{"compound": "cleavage of the In–O bond by H₃PO₄ in water for the InCl₂(H₂O)-OIn(OH)₂(H₂O) cluster model of In₂O₃", "system": "3 additional explicit water molecules, 1 M etchant, pathway in which the metal first binds the incoming group", "method": "PBE0-D3(BJ)/SMD//B3LYP-D4", "remark": "this method missed its lab check; the metal has fewer neighbors than in many solids, so may react far more easily than its film; the metal may hold too few waters; ωB97M-V's barriers on metals are below measured ones; forms with a further bridge, which can be much lower, were left out", "overall free-energy barrier ΔG‡ (25 °C, largest climb from the reactants or any earlier minimum) [kJ/mol]": 23.3, "log10 of the reaction rate per bond in 1/s from the Eyring equation at 25 °C with 1 M etchant": 8.7}
{"compound": "aqueous-phase Si–N bond breaking by HF in silicon nitride modeled by the SiF₃-NHSi(NH₂)₃ cluster", "system": "1 M etchant, 3 more waters treated explicitly, associative channel, distinct from the lowest-lying path found", "method": "ωB97M-V/C-PCM//B3LYP-D4", "remark": "this method missed its lab check; ωB97M-V's Si-N barriers are far below those from measured etch rates", "overall free-energy barrier ΔG‡ (25 °C, largest climb from the reactants or any earlier minimum) [kJ/mol]": 58.8}